Simulation summary

Calculations on hexagonal La5Sb3As (P63/mcm, #193) with PET-OMat yield a rise of pressure for each kelvin at fixed volume and 300 K by a learned potential of 1.63 MPa/K. With PET-OMAD, we obtain for tetragonal BaTa2O6 (P4/mmm, #123) a rise of pressure for each kelvin at fixed volume and 300 K by a learned potential of 3.22 MPa/K.